{"compound": "4H-SiC(0001) with a monolayer of OH (one on each top-layer Si)", "system": "etch step (*C)3Si(OH) + HF(g) → (*C)3SiF + H2O(g) (HF replacing OH), 0.98 nm² cell", "method": "rev-vdW-DF2//r²SCAN+rVV10", "remark": "r2SCAN+rVV10 missed its lab check on barriers; on the hexagonally stacked one of this polytype's two terraces", "activation barrier relative to the adsorbed reactants [eV]": 1.52, "TS energy relative to isolated reactants [eV]": 1.02, "activation energy of the reverse reaction starting from the adsorbed products [eV]": 1.60}
{"compound": "2×1-reconstructed Si(001), otherwise H-terminated", "system": "reaction Br* + H* → HBr(g) (recombinative desorption) at neighbouring atoms of two dimers in one row (Ge-Br and Ge-H), 2.36 nm² cell", "method": "r²SCAN+rVV10", "remark": "this method missed its lab check on barriers; no saddle was found", "E_a [eV]": 2.57}